DFT results

With r2SCAN, we obtain for Nb$_{3}$MoRu$_{2}$ (#123) a formation energy of -0.26 eV/atom.
With optB86b-vdW, we obtain for ScSnSbTe4 (R3m) (remark: doubtful: it includes the strain energy of another functional's geometry) a formation energy of -0.56 eV/atom.